DFT results

Q: What does HSE give for a (0 0 1) slab of CaSiP2 in #92 (terminated by 2 P over Ca, from the bulk band edges)?
A: The ionization energy is 5.57 eV.

Task: estimate the r²SCAN result for a random mixed crystal of Pb0.238Ba0.762TiO3 in #99.
Answer: formation energy -3.20 eV/atom

Task: estimate the HSE result for an iodine atom occupying a selenium lattice site in RhPSe in #198 (remark: further charges may be stable).
Answer: transition level above valence band (+1/0) 1.83 eV and transition level below conduction band (+1/0) 0.02 eV

Q: What does r2SCAN with HSE06 band edges give for Ti on Ca's site in Ca4TiN4 in P-1 (site 2i at 0.26 0.77 0.52) (remark: further charges may be stable)?
A: The transition level above valence band (+2/+1) is 1.91 eV and the transition level below conduction band (+2/+1) is 0.57 eV.

Q: What does r²SCAN give for the (110) surface of L12 NbZn3 in Pm-3m (ending in half a plane of Zn over NbZn)?
A: The surface energy is 2.15 J/m2.

Q: What does r²SCAN give for a (1 1 1) slab of InZrPd2 in #225 (terminated by half a plane of In over Pd)?
A: The work function is 4.55 eV.

Q: What does r2SCAN+rVV10 with HSE06 band edges give for a platinum vacancy defect in PtS2 (platinum disulfide) in #166?
A: The transition level above valence band (-1/-2) is 1.56 eV and the transition level below conduction band (-1/-2) is 0.20 eV.

Q: What does r2SCAN with HSE06 band edges give for an aluminum atom occupying a silicon lattice site in cadmium silicon phosphide chalcopyrite (remark: further charges may be stable)?
A: The transition level above valence band (+1/-1) is 0.09 eV and the transition level below conduction band (+1/-1) is 1.92 eV.

Q: What does r2SCAN with HSE06 band edges give for an indium vacancy defect in CaIn2S4 (calcium indium sulfide) in #66 (in the growth that favours it most)?
A: The formation energy with Fermi level at valence band top (charge +3) is -0.49 eV, the formation energy with Fermi level at valence band top (charge +2) is -0.20 eV, the formation energy with Fermi level at valence band top (charge +1) is 0.66 eV, the formation energy with Fermi level at valence band top (charge 0) is 2.62 eV, the formation energy with Fermi level at valence band top (charge -1) is 3.66 eV and the formation energy with Fermi level at valence band top (charge -2) is 5.18 eV.

Task: estimate the r²SCAN result for Sn(SeO3)2 (tin(IV) selenite) in #14.
Answer: formation energy -1.14 eV/atom

Q: What does r2SCAN with HSE06 band edges give for La on Sr's site in Sr3Al2P4 in C2/c (site 4e at 0 0.1 0.25, in the growth that favours it most)?
A: The formation energy with Fermi level in mid gap is 0.15 eV.

Q: What does r²SCAN give for a neutral Ca vacancy in Sr4CaMn2O6S2 in P-4m2 (Ca-rich)?
A: The formation energy is 3.83 eV.

Q: What does HSE give for Sc on Hf's site next to Sr on Hf's site in HfZrO4 in Pc (an ordered alloy) (remark: the host may rearrange around Sc_Hf–Sr_Hf(+2); another spin is within 0.1 eV)?
A: The net spin moment (charge +2) is 1 μB.

Task: estimate the r2SCAN with HSE06 band edges result for a nitrogen atom occupying an oxygen lattice site in Mg4Bi2O9 in #165 (site 6f at 0.3 0 0.25).
Answer: unpaired electrons (charge +3) 2, unpaired electrons (charge +2) 1, unpaired electrons (charge +1) 0.00, unpaired electrons (charge 0) 1 and unpaired electrons (charge -1) 0.00

Q: What does r2SCAN+rVV10 with HSE06 band edges give for Na on Sr's site in rock-salt SrS in Fm-3m (remark: further charges may be stable)?
A: The unpaired electrons (charge 0) is 1 and the unpaired electrons (charge -1) is 0.00.

Q: What does r2SCAN+rVV10 with HSE06 band edges give for a chromium atom occupying an indium lattice site in In4As3P in #25 (site 1b at 0 0.5 0.02, in the growth that favours it most)?
A: The formation energy with Fermi level at valence band top (charge +1) is 1.78 eV, the formation energy with Fermi level at valence band top (charge 0) is 1.84 eV, the formation energy with Fermi level at valence band top (charge -1) is 2.50 eV and the formation energy with Fermi level at valence band top (charge -2) is 3.81 eV.

Task: estimate the r2SCAN+rVV10 with HSE06 band edges result for a bromine atom occupying a selenium lattice site in BiSe2 (bismuth diselenide) in #12 (site 4i at 0.35 0 0.39, in the growth that favours it most).
Answer: formation energy with Fermi level in mid gap 0.58 eV

Task: estimate the r2SCAN with HSE06 band edges result for Sn on In's site in AgIn5S8 in F-43m (site 16e at 0.63 0.63 0.63, in the growth that favours it most).
Answer: formation energy with Fermi level at valence band top (charge +1) -1.00 eV and formation energy with Fermi level at valence band top (charge 0) -0.06 eV

Q: What does r²SCAN give for a (1 1 2) slab of YPt2B2C (yttrium platinum borocarbide) in #139 (terminated by B over YPt2C)?
A: The surface energy is 1.26 J/m2.

Q: What does r2SCAN with HSE06 band edges give for an yttrium atom occupying a strontium lattice site in SrSeO3 (strontium selenite) in #11?
A: The transition level above valence band (+1/0) is 3.48 eV and the transition level below conduction band (+1/0) is 1.67 eV.

Task: estimate the HSE result for a samarium atom occupying a cadmium lattice site in InCd2AgSe4 in #121 (remark: 4f levels left out).
Answer: transition level above valence band (+1/0) 1.18 eV and transition level below conduction band (+1/0) 0.01 eV

Task: estimate the HSE result for a nitrogen atom occupying an oxygen lattice site in ZrCaGeO5 in #2 (site 2i at 0.31 0.89 0.63) (remark: further charges may be stable).
Answer: transition level above valence band (+3/+2) 1.54 eV, transition level below conduction band (+3/+2) 4.12 eV, transition level above valence band (+2/+1) 1.99 eV, transition level below conduction band (+2/+1) 3.67 eV, transition level above valence band (+1/0) 2.24 eV and transition level below conduction band (+1/0) 3.42 eV

Q: What does r²SCAN give for a (1 0 0) slab of CdNi4Tm in #216 (terminated by Cd over 2 Ni)?
A: The work function is 4.29 eV.

Q: What does r²SCAN give for a (0 0 1) slab of Zr3HfO8 in #121 (terminated by 2 O over HfZr and, on the other side, terminated by 2 O over 2 Zr)?
A: The mean surface energy is 1.42 J/m², the filled surface states above valence top is 0.69 eV, the empty surface states below conduction bottom is 0.20 eV and the mean tensile surface stress averaged over directions is 2.3 N/m.